Calculations on the etch step (*Si)2(*SiBr)SiBr + HF(g) → (*Si)2SiBrF + *SiHBr (HF breaking the Si-Si dimer bond) on Si(100)-(2×1), with one Br on each dimer atom (1.18 nm² cell) with HSE06-D3(BJ)//r2SCAN+rVV10 (remark: not checked against measurements) yield an adsorption energy E_ads before reaction (negative = exothermic) of -0.12 eV and a reaction energy from separated reactants to product of -0.11 eV.